{"compound": "bare Mo(110) versus hydroxylated wurtzite ZnO(0001), with 5.6 bridging OH per nm²", "system": "initial uptake of Mo(CO)6 with no inhibitor, under 10 Pa of precursor", "method": "transition-state theory on r2SCAN+rVV10 (no better than guessing on published processes)", "remark": "this method missed its lab check on sticking probabilities; first steps on ideal surfaces, not a film's selectivity; the limits are for a further step that takes 1 s or no time; this approach missed its lab check on selectivity; uptake on Mo(110) may be too high", "lower bound on the base-10 logarithm of the uptake rate on Mo(110) relative to ZnO at 250 °C": 2.9, "lower bound on the base-10 logarithm of the uptake rate on Mo(110) relative to ZnO at 350 °C": 3.2, "upper limit of log10(R_Mo(110)/R_ZnO) for uptake at 250 °C": 6.0, "upper limit of log10(R_Mo(110)/R_ZnO) for uptake at 350 °C": 7.2}